DFT results

Compound & Space group & Case & Functional & Remark & Result \\
\hline
SrC$_2$N$_2$Te$_2$ & C2/c, No. 15 & - & optB88-vdW & doubtful & orientationally averaged effective hole mass (harmonic average) 1.280 mₑ \\
SnSeTe & - & nanosheet & DFT (PBE) & - & formation energy from the elements 0.02 eV per atom \\
VFe$_3$N & Pm$\bar{3}$m, No. 221 & - & SevenNet-l3i5 (machine-learned potential) & - & bulk modulus 151 GPa \\
Ag$_2$TaNbO$_6$ & P4/mmm, No. 123 & - & RPBE & doubtful: it includes the strain energy of another functional's geometry & formation energy from the elements -1.76 eV per atom \\
Cs$_2$AgYI$_6$ & P4/mmm, No. 123 & - & PET-OMAD-S (machine-learned potential) & - & formation energy from the elements -1.33 eV per atom \\
ordered SnS$_{0.5}$Se$_{1.5}$ & P$\bar{3}$m1, No. 164 & on the lattice of W2SSe3 & r2SCAN meta-GGA & doubtful & DOS within ~0.4 eV of E$_F$ 0.564 states/eV per atom \\
MnPdNiGe & F$\bar{4}$3m, No. 216 & - & PET-OMat-S (machine-learned potential) & without LO-TO splitting & highest phonon wavenumber at q = 0 (without LO–TO splitting) 211 cm⁻¹ \\
CuGa$_2$Al$_3$O$_8$ & Cm, No. 8 & +2.25% shear strain between [001] and [010] & DFT (PBEsol) & - & mean NN distance 1.828 angstrom; shortest Ga–X distance (X in the first shell) 1.802 angstrom; longest Ga–X distance (X = first-shell neighbor) 1.890 angstrom \\
InGa$_2$PBi$_2$ & I$\bar{4}$m2, No. 119 & - & MACE-MPA-0 (machine-learned potential) & doubtful: it relaxed to a cell whose proportions differ from the given one's by over 8% & C$_{44}$ 10.71 GPa; VRH Poisson's ratio 0.397; speed of sound (longitudinal, polycrystalline) 2.939 km s⁻¹; v$_t$ (polycrystal) 1.212 km s⁻¹; Θ$_D$ (elastic) 131.1 K \\
YAl$_3$B$_2$N$_6$ & P3m1, No. 156 & - & DFT (PBEsol) & - & orientationally averaged effective hole mass (harmonic average) 0.757 mₑ \\
AgTaO$_3$ & R$\bar{3}$c, No. 167 & - & DFT (PBE) & doubtful: it includes the strain energy of another functional's geometry & formation energy from the elements -1.98 eV per atom \\
dhcp Al & - & +3% biaxial strain in the (0001) plane, other dimensions held & r2SCAN meta-GGA & without LO-TO splitting & highest phonon wavenumber at q = 0 (without LO–TO splitting) 322 cm⁻¹ \\
NbW$_2$IrO$_8$ & Cmmm, No. 65 & - & DFT-LDA & doubtful: it includes the strain energy of another functional's geometry & formation energy from the elements -2.17 eV per atom \\
Li$_2$CaMgP$_2$O$_8$ & P$\bar{3}$, No. 147 & - & revPBE+D3(BJ) & doubtful: it includes the strain energy of another functional's geometry & formation energy from the elements -2.57 eV per atom \\
InGa$_2$As$_3$ & Imm2, No. 44 & - & PET-OMat-S (machine-learned potential) & - & Hill-averaged shear modulus G$_H$ 30.99 GPa; isotropic Young's modulus in the Voigt–Reuss–Hill (VRH) scheme 78.29 GPa; VRH Poisson's ratio 0.263; empirically estimated Vickers hardness 4.679 GPa; speed of sound (longitudinal, polycrystalline) 4.320 km s⁻¹; v$_t$ (polycrystal) 2.449 km s⁻¹ \\
BaCd$_2$S$_3$ & Cmmm, No. 65 & at 1 GPa & DFT (PBEsol) & - & longest Ba–X distance (X = first-shell neighbor) 3.291 angstrom; dilatation ΔV/V -2.842 % \\
AuBS$_2$ & I$\bar{4}$2d, No. 122 & on the lattice of AgBS2 & HSE06@PBE & - & calculated smallest direct gap 2.528 eV \\
Pb2SbNbO6 & Pmm2 & - & HSE06@PBE & - & calculated E$_g$ 1.36 eV \\
Pt$_3$IrSi$_4$ & Cm, No. 8 & -1.5% uniaxial strain along [001] & r2SCAN meta-GGA & - & a-axis lattice constant 11.06 angstrom; lattice parameter b 7.234 angstrom; unit-cell edge length c 5.899 angstrom; mass per unit volume 12.52 g cm⁻³; mean NN distance 2.405 angstrom; shortest Pt–X distance (X in the first shell) 2.407 angstrom \\
TiN & - & +3% uniaxial strain along [001], other dimensions held & MEAM (force field) & - & strain-induced change in total energy 15.39 meV per atom; uniaxial stress (+ tensile, − compressive) 16.43 GPa \\
A15 V$_3$Al & - & - & DFT (PBE) & - & mean atomic volume 14.0 Å3/atom \\
BaNCTeCl & P2$_1$/m, No. 11 & -2.4% biaxial strain in the (100) plane & PW91 & doubtful & orientationally averaged effective hole mass (harmonic average) 1.293 mₑ \\
ordered Ge$_{0.25}$Si$_{0.75}$C & Pmm2, No. 25 & -3% biaxial strain in the (001) plane & r2SCAN+rVV10 & - & longest C–X distance (X = first-shell neighbor) 1.662 angstrom; relative change in the (001) interplanar spacing 0.122 % \\
Ba$_2$SrTi$_3$O$_9$ & Amm2, No. 38 & - & rigid-ion Morse (force field) & doubtful & bulk modulus 164 GPa \\